When the reaction H* + Cl* → HCl(g) (recombinative desorption) at the two atoms of one dimer (Ge-H and Sn-Cl) on H/Ge(001)-(2×1), H-covered everywhere but the reaction site (2.56 nm² cell) is calculated with HSE06-D3(BJ)//r2SCAN+rVV10 with a ωB97M-V cluster correction (remark: r2SCAN+rVV10 missed its lab check on barriers), the activation energy barrier (Ea) is 1.95 eV, the ΔE‡_rev (adsorbed products) is 0.20 eV and the energetic span δE, max(Ej − Ei) with state j after state i, desorption included is 2.02 eV.
We ran DFT (r2SCAN) on wurtzite Al0.75Sc0.25N with La on 16.7% of the cation sites ((0001) film at +1% biaxial strain, one quasi-random Al28Sc12La8N48 cell) (remark: the same calculation in r2SCAN+rVV10 missed its lab check) and found that its piezoelectric coupling coefficient kt^2 is 13.9 %.
We ran HISS on N on Al's site in wurtzite AlN (P63mc) (net spin 0 μB at charge +2 and 1 μB at charge +1) (remark: this method missed its lab check) and found that its (2+/1+) double donor level above the valence band is 1.62 eV and its (2+/1+) double donor level below the conduction band is 4.99 eV.
When Rh2Al5 (P63/mmc) is calculated with rev-vdW-DF2, the ΔEf is -0.7 eV/atom.
When a free-standing (110) film of 2 cation layers cut from tetragonal (P42/nmc) Hf0.5Zr0.5O2 (indexed on a 3.6 × 3.6 × 5.2 Å cell, Hf and Zr in alternate planes, with 2 H2O taken up on each face per 26 Å² cell) is calculated with one-shot HSE06 on r2SCAN+rVV10 orbitals and geometries (remark: this method missed its lab check; sensitive to the arrangement of H; the k-mesh can miss a band edge), the ionisation potential from the bulk valence band maximum averaged over the two faces is 6.62 eV.
When the electron-attachment-induced cleavage of vapor-phase BH3(AsH3) into neutral BH2(AsH3) and the atomic hydrogen anion is calculated with PBE0-D3(BJ)//ωB97X-D3(BJ) (remark: not checked against measurements), the thermochemical threshold at 0 K is 3.31 eV.
When the gas-phase ion-pair formation e⁻ + GeH2MeCl → GeH2Me⁺ + Cl⁻ + e⁻ is calculated with ωB97M-V//ωB97X-D3(BJ) (remark: not checked against measurements), the thermochemical threshold at 0 K is 7.90 eV.
When the gas-phase dissociative electron attachment e⁻ + OsF5 → OsF4⁻ + F is calculated with B2GP-PLYP-D3(BJ)//ωB97X-D3(BJ) (remark: not checked against measurements), the thermochemical threshold at 0 K is -0.88 eV.
When the gas-phase reaction SnEt4 + H2S → SnEt3(SH) + C2H6 is calculated with ωB97M(2)//PBE0-D3(BJ) (remark: not checked against measurements; the barrier from the reactants' complex may be much higher), the HTS − ΣH(separated reactants) at 298 K, one step is 142.6 kJ mol⁻¹.
We ran optB88-vdW//rev-vdW-DF2 on SiCH₃* + H* → CH₄* + Si* on Ir(111) (remark: the same calculation in rev-vdW-DF2 missed its lab check) and found that its Ea relative to separately adsorbed reactants is 2.21 eV.
We ran r2SCAN on r2SCAN+rVV10 geometries on the reaction Zr-O + H2O → Zr-OH + H-O of one molecule with one Zr-O bond in glassy ZrO2 (at one 1.96 Å bond picked for a low product, with the attacked Zr bonded to 6 O, and the leaving O to 2 Zr at an angle of 146° to the bond) (remark: not checked against measurements; a learned potential made the glass; other bonds change too; the search is unsure in glasses with a metal) and found that its insertion energy of the intact molecule from the gas phase to a site beside the bond in the empty glass is -0.53 eV.
We ran DFT (PBEsol) on P42/nmc-phase ZrO2 whose cation sites are 18.8% Sm and whose O sites are 4.69% vacant, the vacancies compensating the dopant (stress-free, one quasi-random Zr26Sm6O61 cell) (remark: the same calculation in r2SCAN+rVV10 missed its lab check; the tetragonal cell is distorted, and is tetragonal only on average; the cell is held, and may deform if free; nearer to cubic than to tetragonal) and found that its mean static relative permittivity at constant strain is 40.1, its smallest principal component of the clamped static dielectric tensor is 35.0, its intermediate principal value of the clamped static dielectric tensor is 40.3 and its ε_max^S (static, largest principal value) is 44.9.